formula & system & theory & stretched Pt-C bond length in the TS geometry (bond breaking) [angstrom] & ν$_{imag}$ of the transition state (magnitude, slab frozen) [cm-1] & q$_{Bader}$(ads) at the TS [e] & zero-point energy correction to the forward activation energy [eV] \\
\hline
reaction Pt(CH3)(cod)* → Pt(cod)* + CH3* on Pt(111) & cod: 1,5-cyclooctadiene & rev-vdW-DF2 & 2.28 & 168 & 0.47 & -0.06 \\